1. calcium triphosphide(100) (space group C2/m, #12), d_slab = 7.9 Å: mBEEF ionization potential (IP) 4.33 eV
2. Y2ScAlO6(010) (space group P21/c, #14), d_slab = 8.3 Å: DFT-r2SCAN ionization potential (IP) 6.26 eV
3. wolframite-type nickel molybdate(001), d_slab = 7.3 Å: DFT-HSE06 (remark: not the ground state) ionization potential (IP) 7.62 eV
4. SbTeBr (space group P3m1, #156), freestanding sheet, 1-layer: DFT (LDA) (remark: doubtful) ionization potential (IP) 6.23 eV
5. Ba2PN3(110) (space group Cmcm, #63), d_slab = 16.4 Å: DFT-r2SCAN ionization potential (IP) 2.37 eV
6. CaC4O4 (space group I41/amd), (110) surface, 7.3 Å film: rVV10 ionization potential (IP) 6.98 eV
7. CsAgSe4 (space group P212121), (010) surface, 8.9 Å film: DFT-HSE06 (remark: doubtful: the cell's symmetry or starting geometry may have kept it from a lower structure) ionization potential (IP) 4.72 eV
8. MgNb2S4(001) (space group Pnnm, #58), d_slab = 8.4 Å: HISS ionization potential (IP) 4.70 eV